First-principles data

Q: What does HSE give for tetragonal lanthanum vanadate (+1% axial strain in the [100] direction)?
A: The computed min. direct gap is 4.582 eV.

Task: estimate the r²SCAN result for α-beryllium iodide.
Answer: CBM effective mass 0.88 m_e

Task: estimate the AM05 result for MnCrSb2O8 (Cmmm, No. 65) (shear strain of +1.5% between the [010] and [100] directions).
Answer: computed band gap 0.00 eV

Q: What does MACE-MPA-0 (machine-learned potential) give for the Cd-Sc-Ni compound CdSc2Ni (P4/mmm, No. 123)?
A: The V/N is 19.1 Å^3/atom.

Task: estimate the GFN1-xTB (tight binding) result for Pb4CdTe5 (I4/mmm) (+1% biaxial strain in the (001) plane).
Answer: V/N 30.6 Å^3/atom

Task: estimate the DD-PBE0 result for the calcium hafnium titanium oxide Ca3HfTiO7 (I4mm, No. 107) (8 GPa).
Answer: computed band gap 3.68 eV

Q: What does HSE give for the Mo-Ru-Ni compound MoRu2Ni (P4/mmm, No. 123)?
A: The mean density of states in a window of roughly ±0.2 eV centred on EF is 0.388 states/eV per atom and the average Fermi velocity is 7.273 10⁵ m/s.

Q: What does PET-OMat-S (machine-learned potential) give for the barium aluminum bismuth antimonide Ba6AlBiSb (P-6, No. 174)?
A: The formation enthalpy is -0.57 eV atom⁻¹.

Q: What does HSE06+D3 give for C4O2Se4 (P21/c)?
A: The CBM effective mass is 2.38 m_e.

Q: What does HSE give for ordered PtSi0.5Sn0.5 (Fdd2, No. 43) (cell parameters taken from Pt2GeSn)?
A: The computed band gap is 0.00 eV.

Task: estimate the OFR2 result for the Hf-Ir-Sn compound HfIr5Sn4 (P4/mmm, No. 123) (cell parameters taken from HfIr5Al4).
Answer: mean density of states in a window of roughly ±0.2 eV centred on EF 0.787 states/eV per atom

Task: estimate the r²SCAN result for the Co-Al compound Co5Al6 (Immm, No. 71) (+1.6% axial strain in the [100] direction).
Answer: mean density of states in a window of roughly ±0.4 eV centred on EF 0.397 states/eV per atom, ΔE vs. the undeformed cell 2.993 meV/atom and σ_uniaxial (tensile > 0) 4.925 GPa

Q: What does r2SCAN+rVV10 give for O (oxygen) (Cmcm, No. 63)?
A: The V/N is 10.9 Å^3/atom.

Task: estimate the r2SCAN+rVV10 result for ordered PtSSe0.5Te0.5 (P1, No. 1) (ordered, space group P1, 50% unlike pairs).
Answer: mean density of states in a window of roughly ±0.4 eV centred on EF 0.244 states/eV per atom

Q: What does GGA-PBEsol give for HfN (hafnium mononitride) (P6_3/mmc, No. 194) (-0.75% axial strain in the [0001] direction) (remark: doubtful)?
A: The average Fermi velocity is 5.090 10⁵ m/s.

Q: What does GGA-PBEsol give for Sc4SiTe3 (Pm-3m, No. 221)?
A: The V/N is 23.3 Å^3/atom.